Computed values

Crystal	Symmetry	Method	Remark	Pugh's ductility index (B/G)	Longitudinal wave speed cL [km s⁻¹]	Transverse sound velocity [km s⁻¹]	Average speed of sound [km s⁻¹]	Debye temperature [K]	Lower limit of lattice thermal conductivity [W/(m K)]
Mg2Ag4Zn	Cmmm	r2SCAN	metallic, and in good metals electrons carry most of the heat	2.73	3.99	1.98	2.22	250	0.63
Y4MgAg2Au	R-3m	r2SCAN	metallic, and in good metals electrons carry most of the heat	2.57	3.90	1.97	2.21	227	0.52
Hf2Pd9Sb	P4/mmm	r2SCAN	metallic, and in good metals electrons carry most of the heat	2.38	4.75	2.46	2.76	326	0.85
Mg4Ag2Ga	R-3m	r2SCAN	metallic, and in good metals electrons carry most of the heat	2.80	4.17	2.05	2.30	252	0.62